{"compound": "O vacancy capturing one H in amorphous Ga-Zn-O (Ga:Zn = 5:1)", "system": "mean over sites, Fermi level at the conduction band minimum, against ½O2 and ½H2", "method": "HISS", "remark": "a learned potential made the glass; not checked against measurements; at some sites another trap is over 1 eV lower", "formation energy in charge state -1 [eV]": 4.25}
{"compound": "SiH2Cl adsorbed on the mixed cobalt/silicon-terminated (100) face of CoSi already covered with 3.4 CO species per square nanometer", "system": "1.17 nm² cell", "method": "r2SCAN+rVV10//rev-vdW-DF2", "remark": "the same calculation in rev-vdW-DF2 missed its lab check on clean surfaces; the slab's lower magnetic state isn't used", "formation energy w.r.t. SiH4(g) + HCl(g) + H2(g) [eV]": -2.65, "change in adsorption energy relative to the clean surface (positive = weaker binding) [eV]": -0.10}
{"compound": "HfCp(NH)Cl adsorbed on Hf/N-terminated HfN(100)", "method": "rev-vdW-DF2", "remark": "this method missed its lab check", "formation energy relative to Hf(s), CH4(g), HCl(g), NH3(g) and H2(g) [eV]": 0.24}
{"compound": "adsorbed CH3N(CH2)CH3 on the Al/Cu-terminated (001) facet of the η2 phase of CuAl (lattice parameters a > c > b)", "method": "optB88-vdW//rev-vdW-DF2", "remark": "the same calculation in rev-vdW-DF2 missed its lab check", "formation energy w.r.t. CH4(g) + NH3(g) + H2(g) [eV]": 1.40}
{"compound": "NH2NH on Ru(0001) with 1.3 dmpd nm⁻² preadsorbed", "system": "1.59 nm² cell, dmpd: 2,4-dimethylpentadienyl", "method": "RPBE//rev-vdW-DF2", "remark": "the same calculation in rev-vdW-DF2 missed its lab check on clean surfaces", "formation energy ΔE_f with respect to gaseous NH3 and H2 [eV]": 1.40}
{"compound": "F-for-O substitution in amorphous Ga-Zn oxide with 1 Ga to every 2 Zn", "system": "at an O site originally bonded to Ga at 1.83 Å, Ga at 1.85 Å, Zn at 1.99 Å, Fermi level at the conduction band minimum, against ½F2 and ½O2", "method": "HSE06 hybrid DFT", "remark": "a learned potential made the glass; not checked against measurements; one site in one model; includes a lasting rearrangement of the glass", "formation energy in charge state +1 [eV]": -0.14}
{"compound": "V_O near the a-ZrO2/a-Al2O3 interface", "system": "0.0 Å into the amorphous Al2O3 from interface 1, at a site bonded to 2 Al + 1 Zr, Fermi level at the VBM of amorphous ZrO2, against O2 molecules", "method": "HSE06 hybrid DFT", "remark": "one site in one model; not checked against measurements", "defect formation energy in charge state 0 [eV]": 6.23}
{"compound": "interstitial O near the SiO2/Si0.75Ge0.25(110) interface, with the Si0.75Ge0.25 strained to Si", "system": "9.2 Å into the Si0.75Ge0.25 from interface 2, bonded to 2 Si at charge 0, Fermi level at the VBM of Si0.75Ge0.25, against O2 molecules", "method": "r2SCAN meta-GGA", "remark": "one site in one model; not checked against measurements", "defect formation energy in charge state 0 [eV]": -2.84}
{"compound": "F-for-O substitution in amorphous In-Zn oxide with 1 In to every 5 Zn", "system": "mean over sites, Fermi level at the conduction band minimum, against ½F2 and ½O2", "method": "HSE06 hybrid DFT", "remark": "a learned potential made the glass; not checked against measurements", "formation energy in charge state +1 [eV]": -1.28}
{"compound": "an O vacancy holding one H in amorphous In-W-Zn oxide (In:W:Zn = 3:1:2)", "system": "mean over sites, Fermi level at the conduction band minimum, against ½O2 and ½H2", "method": "HISS", "remark": "a learned potential made the glass; not checked against measurements; single trapped electrons weren't searched, and may be lower in hybrids; at some sites another trap is over 1 eV lower", "formation energy in charge state -1 [eV]": 3.70}
{"compound": "SiH3 on Ru/Si-terminated RuSi(110) (CsCl type) with 14.4 Si/nm² precoverage", "system": "0.97 nm² cell", "method": "RPBE//rev-vdW-DF2", "remark": "the same calculation in rev-vdW-DF2 missed its lab check on clean surfaces; the surface itself rearranges", "formation energy ΔE_f with respect to gaseous SiH4 and H2 [eV]": -0.21, "change in adsorption energy relative to the clean surface (positive = weaker binding) [eV]": 0.61}
{"compound": "interstitial O near the interface of Al2O3 on cation-terminated In0.5Ga0.5As(001)", "system": "0.7 Å into the In0.5Ga0.5As from interface 2, the lower cation-terminated (001) face of In0.5Ga0.5As against Al2O3, bonded to 1 As + 1 In at charge +2, bonded to 1 Al + 1 Ga + 1 In at charge -2, Fermi level at the VBM of In0.5Ga0.5As, against O2 molecules", "method": "HISS", "remark": "one site in one model; includes a wider rearrangement of the stack; the defect moves or rebonds away from this site; not converged with the cell's size; its depth differs with its charge; not checked against measurements", "defect formation energy in charge state -1 [eV]": -0.24}
{"compound": "Hf_Si close to the HfO2–Si(001) interface", "system": "2.7 Å into the Si from interface 2, the lower (001) face of Si against HfO2, at a site bonded to 4 Si, Fermi level at the VBM of Si, against hcp Hf and Si", "method": "r2SCAN meta-GGA", "remark": "one site in one model; not checked against measurements", "defect formation energy in charge state -1 [eV]": 3.07}
{"compound": "an N vacancy near the interface of Si2N2O on Si(001)", "system": "2.4 Å into the amorphous Si2N2O from interface 1, at a site bonded to 3 Si, Fermi level at the VBM of Si, against N2 molecules", "method": "HISS", "remark": "one site in one model; not checked against measurements", "defect formation energy in charge state 0 [eV]": 4.52, "defect formation energy in charge state -1 [eV]": 5.61}
{"compound": "Rh(C2H4) adsorbed on the mixed aluminum/rhodium-terminated (110) face of RhAl already covered with 4.0 Al(CH3) species per square nanometer", "system": "1.01 nm² cell", "method": "rev-vdW-DF2", "remark": "this method missed its lab check on clean surfaces", "formation energy w.r.t. Rh(s) + CH4(g) + H2(g) [eV]": 0.67, "change in adsorption energy relative to the clean surface (positive = weaker binding) [eV]": -1.33}
{"compound": "OH_ad on the CoAl(110) facet terminated by both Al and Co and already bearing O adatoms at an areal density of 13.2 nm⁻²", "system": "0.91 nm² cell", "method": "r2SCAN+rVV10//rev-vdW-DF2", "remark": "the same calculation in rev-vdW-DF2 missed its lab check on clean surfaces; the surface itself rearranges; the energy of spin polarization is rev-vdW-DF2's; the layer rearranges into a higher form than its reference, and a lower one may exist; an adsorbed state may be short-lived; may include a further rebuilding of the surface; the slab's lower magnetic state isn't used", "formation energy ΔE_f with respect to gaseous H2O and H2 [eV]": -2.40}